crystal, case, method, remark, isotropic ⁶⁷Zn hyperfine coupling [MHz], principal ⁶⁷Zn hyperfine value (smallest in size) [MHz], principal ⁶⁷Zn hyperfine value (middle in size) [MHz], principal ⁶⁷Zn hyperfine value (largest in size) [MHz]
amorphous InGaZnO4 (cooled at 270 K/ps), "Zn atom (neighbours O at 1.89, 2.06, 2.17 and 2.19 Å; nearest metal Zn at 2.96 Å; 4.45 Å from the defect) at an O vacancy (charge +1; the missing O was bonded to 3 In and 1 Ga; nearest metals In at 1.5 Å, In at 2.1 Å, In at 2.4 Å, Ga at 2.8 Å and In at 3.6 Å)", LAK on r²SCAN geometries, not checked against measurements; a learned potential made the glass; the isotropic part lacks core polarization; this form is never the stable one in HSE06, 17.2, 16.4, 16.9, 18.2